Calculated properties

[r²SCAN + SOC] Zr2FeCo3 [No. 166]: magnetocrystalline anisotropy coefficient = -0.067 MJ/m³, magnetocrystalline anisotropy energy = -0.0090 meV per magnetic atom
[r²SCAN + SOC] Mn3Pd2Au6 [No. 12]: magnetocrystalline anisotropy coefficient = 0.081 MJ/m³
[r²SCAN + SOC] Ni2PtAu [No. 123]: magnetocrystalline anisotropy coefficient = 2.52 MJ/m³, magnetocrystalline anisotropy energy = 0.43 meV per magnetic atom, magnetocrystalline anisotropy field μ₀H_A = 15 T, hardness parameter κ = 4.22, theoretical maximum energy product = 35 kJ/m³
[r²SCAN + SOC] MnInAlTe4 [No. 82]: magnetocrystalline anisotropy coefficient = 0.0098 MJ/m³, magnetocrystalline anisotropy energy = 0.014 meV per magnetic atom
[r²SCAN + SOC] Ni2RuPt [I-4m2]: magnetocrystalline anisotropy coefficient = -5.74 MJ/m³, magnetocrystalline anisotropy energy = -0.90 meV per magnetic atom
[r²SCAN + SOC] Ta3Fe8In [No. 156]: magnetocrystalline anisotropy coefficient = 0.56 MJ/m³, magnetocrystalline anisotropy energy = 0.072 meV per magnetic atom, magnetocrystalline anisotropy field μ₀H_A = 1.2 T, hardness parameter κ = 0.73, theoretical maximum energy product = 265 kJ/m³
[r²SCAN + SOC] C6H16Cl4MnN2 [No. 11]: magnetocrystalline anisotropy coefficient = 0.0070 MJ/m³, magnetocrystalline anisotropy energy = 0.013 meV per magnetic atom
[r²SCAN + SOC] ScZr2Co9 [R-3m]: magnetocrystalline anisotropy coefficient = 1.44 MJ/m³, magnetocrystalline anisotropy energy = 0.16 meV per magnetic atom, magnetocrystalline anisotropy field μ₀H_A = 4.4 T, hardness parameter κ = 1.62, theoretical maximum energy product = 137 kJ/m³
[r²SCAN + SOC] Tl2MoF6 [No. 164]: magnetocrystalline anisotropy coefficient = -3.16 MJ/m³, magnetocrystalline anisotropy energy = -3.0 meV per magnetic atom
[r²SCAN + SOC] Na5Co2S5 [I4mm]: magnetocrystalline anisotropy coefficient = 0.54 MJ/m³, magnetocrystalline anisotropy energy = 0.42 meV per magnetic atom
[r²SCAN + SOC] Fe5CoRh2 [No. 139]: magnetocrystalline anisotropy coefficient = -0.18 MJ/m³, magnetocrystalline anisotropy energy = -0.019 meV per magnetic atom
[r²SCAN + SOC] ZrAl3-type MnPd3: magnetocrystalline anisotropy coefficient = 0.64 MJ/m³, magnetocrystalline anisotropy energy = 0.24 meV per magnetic atom
[r²SCAN + SOC] Fe2O3 [Pna21]: magnetocrystalline anisotropy coefficient = 0.15 MJ/m³, magnetocrystalline anisotropy energy = 0.025 meV per magnetic atom; vs experiment: Fe2O3 (γ, disordered spinel, Fd-3m): magnetic anisotropy constant = -0.0046 MJ/m³ (298 K)
[r²SCAN + SOC] Cr2FeB2 [No. 127]: magnetocrystalline anisotropy coefficient = 0.19 MJ/m³, magnetocrystalline anisotropy energy = 0.052 meV per magnetic atom
[r²SCAN + SOC] MnFeGe [P-3m1]: magnetocrystalline anisotropy coefficient = -0.12 MJ/m³, magnetocrystalline anisotropy energy = -0.015 meV per magnetic atom
[r²SCAN + SOC] Fe5Si2B [No. 140]: magnetocrystalline anisotropy coefficient = 2.02 MJ/m³, magnetocrystalline anisotropy energy = 0.21 meV per magnetic atom
[r²SCAN + SOC] CsV2OS2 [P4/mmm]: magnetocrystalline anisotropy coefficient = -0.056 MJ/m³, magnetocrystalline anisotropy energy = -0.021 meV per magnetic atom
[r²SCAN + SOC] PbCdMn2F8 [No. 65]: magnetocrystalline anisotropy coefficient = 0.036 MJ/m³, magnetocrystalline anisotropy energy = 0.021 meV per magnetic atom
[r²SCAN + SOC] LaCr(AsO4)2 [No. 164]: magnetocrystalline anisotropy coefficient = 0.0078 MJ/m³, magnetocrystalline anisotropy energy = 0.0082 meV per magnetic atom
[r²SCAN + SOC] Mg2FeSbO6 [R3]: magnetocrystalline anisotropy coefficient = 0.027 MJ/m³, magnetocrystalline anisotropy energy = 0.018 meV per magnetic atom
[r²SCAN + SOC] YCoGeH [P4/nmm]: magnetocrystalline anisotropy coefficient = -0.055 MJ/m³, magnetocrystalline anisotropy energy = -0.019 meV per magnetic atom
[r²SCAN + SOC] CrMoO4F [No. 129]: magnetocrystalline anisotropy coefficient = -0.054 MJ/m³, magnetocrystalline anisotropy energy = -0.031 meV per magnetic atom
[r²SCAN + SOC] BaEuI2F2 [No. 99]: magnetocrystalline anisotropy coefficient = 0.027 MJ/m³, magnetocrystalline anisotropy energy = 0.027 meV per magnetic atom
[r²SCAN + SOC] PbMn2Br6 [No. 12]: magnetocrystalline anisotropy coefficient = 0.021 MJ/m³, magnetocrystalline anisotropy energy = 0.017 meV per magnetic atom
[r²SCAN + SOC] CaY2Ni9 [R-3m]: magnetocrystalline anisotropy coefficient = -0.0067 MJ/m³, magnetocrystalline anisotropy energy = -0.0009 meV per magnetic atom
[r²SCAN + SOC] Mn2Si [No. 71]: magnetocrystalline anisotropy coefficient = 0.12 MJ/m³, magnetocrystalline anisotropy energy = 0.014 meV per magnetic atom
[r²SCAN + SOC] CoCrSe3 [No. 36]: magnetocrystalline anisotropy coefficient = 0.54 MJ/m³, magnetocrystalline anisotropy energy = 0.16 meV per magnetic atom, magnetocrystalline anisotropy field μ₀H_A = 2.5 T, hardness parameter κ = 1.53, theoretical maximum energy product = 58 kJ/m³
[r²SCAN + SOC] Ba2CuZnO2Se2 [No. 156]: magnetocrystalline anisotropy coefficient = -0.011 MJ/m³, magnetocrystalline anisotropy energy = -0.012 meV per magnetic atom
[r²SCAN + SOC] FeCo [No. 11]: magnetocrystalline anisotropy coefficient = 0.12 MJ/m³, magnetocrystalline anisotropy energy = 0.0082 meV per magnetic atom, magnetocrystalline anisotropy field μ₀H_A = 0.12 T, theoretical maximum energy product = 220 kJ/m³; vs experiment: Fe0.5Co0.5 (alloy): magnetic anisotropy constant = -0.0068 MJ/m³ (293 K, K1)
[r²SCAN + SOC] Ca3Co4Ga2 [No. 12]: magnetocrystalline anisotropy coefficient = 0.46 MJ/m³, magnetocrystalline anisotropy energy = 0.12 meV per magnetic atom, magnetocrystalline anisotropy field μ₀H_A = 4.0 T, hardness parameter κ = 2.63, theoretical maximum energy product = 17 kJ/m³
[r²SCAN + SOC] GdCuOTe [No. 129]: magnetocrystalline anisotropy coefficient = -0.14 MJ/m³, magnetocrystalline anisotropy energy = -0.067 meV per magnetic atom
[r²SCAN + SOC] YCoNiSi2 [No. 119]: magnetocrystalline anisotropy coefficient = -0.24 MJ/m³, magnetocrystalline anisotropy energy = -0.11 meV per magnetic atom